C2H6 adsorbed on Ru(0001) already carrying 11.8 O adatoms per square nanometre, slab cell with a surface area of 1.02 nm² by rev-vdW-DF2 -> C-H bond length within the adsorbate 1.10 Å, C-C bond length within the adsorbate 1.52 Å